First-principles data

Formula  Symmetry  Method  Computed electronic band gap [eV]
BaAg2O2  I41/amd  r²SCAN  2.17
orthorhombic In4BaSe7  Pmn21, no. 31  HSE  2.21
rhombohedral CsBrF6  R-3, no. 148  r²SCAN  4.33
tetragonal MoHf4C4  I4/m, no. 87  r²SCAN  0.00